Calculated properties

| Formula | Space group | System | Functional | Remark | Formation energy [eV per atom] |
|---|---|---|---|---|---|
| ordered Sr0.5Ca0.5Co2N2 | I422 | - | r²SCAN | - | -0.33 |
| Ti3WCu2 | P4/mmm | - | PBEsol | - | -0.05 |
| Ta2WS4Se2 | P3m1 | - | LDA | doubtful: it includes the strain energy of another functional's geometry | -1.01 |
| AuGaSe2 | P-4m2 | - | PBEsol+D3(BJ) | - | -0.19 |
| Zn2NF | Fd-3m | - | PET-MAD-S 1.6 (machine-learned potential) | - | -0.88 |
| Sn2SeTe | Pmn21 | - | PET-MAD-S 1.6 (machine-learned potential) | doubtful: it includes the strain energy of another functional's geometry | -0.35 |
| Ti2CoNiSi2 | R3m | - | OFR2 | - | -0.40 |
| H5PCl2 | Imm2 | - | vdW-DF2 | - | -0.33 |
| LaZr2Ge | Cmcm | - | PBEsol | - | -0.51 |
| ordered CsAuSe0.5S2.5 | C2 | - | BLYP | - | -0.63 |
| KLiTlAs | R3m | - | PBEsol | - | -0.39 |
| Sc2SbSe | R-3m | - | RPA@r2SCAN | doubtful: it includes the strain energy of another functional's geometry | -1.39 |
| Ga4AlN2As3 | R3m | - | PET-MAD-S 1.6 (machine-learned potential) | - | -0.30 |
| Cd2Pb3S3Se2 | R-3m | - | r²SCAN | - | -0.66 |
| ScInSe3 | P2/m | - | PBEsol | - | -0.79 |
| SnPb3SSe3 | I4mm | - | PBEsol | - | -0.51 |
| PbAg2C2O6 | P-3 | - | LDA | doubtful: it includes the strain energy of another functional's geometry | -1.13 |
| Cs2AgAuSe2 | P-6m2 | - | r²SCAN | - | -0.80 |
| Rb3KIn4Bi4H4 | R3m | - | PBEsol | - | -0.22 |
| Bi3RuFe2O9 | P-3m1 | - | r²SCAN | - | -1.15 |
| AgIn5 | Cmmm | - | r²SCAN | - | 0.03 |
| C7H7BrO4 | P-1 | - | LDA | doubtful: it includes the strain energy of another functional's geometry | -0.63 |
| Sr3Sc2Cu2O5Se2 | I4/mmm | - | PBEsol | - | -2.47 |
| W3S4Se2 | P3m1 | - | PET-OMAD-S (machine-learned potential) | doubtful: it includes the strain energy of another functional's geometry | -0.79 |
| TaV3Co4Ge4 | Cc | - | PBEsol | - | -0.40 |
| SnSi7C3Ge5 | R3m | - | HSE06 | doubtful: it includes the strain energy of another functional's geometry | 0.37 |
| CaPtO3 | P63mc | - | r²SCAN | - | -1.57 |
| ZrAuSn | P63mc | - | SCAN+rVV10 | doubtful: it includes the strain energy of another functional's geometry | -0.65 |
| V2CoNi3 | P4/mmm | - | HSE06 | doubtful: the cell isn't fully relaxed | -0.11 |
| La2HfRh4Si3 | P-4m2 | - | PBEsol | - | -1.03 |
| Fe8GaGe2 | Immm | - | PET-OMat-S (machine-learned potential) | doubtful: it relaxed to a cell whose proportions differ from the given one's by over 8% | -0.03 |
| Co5Al | Amm2 | spins ferromagnetic | PBEsol | - | -0.10 |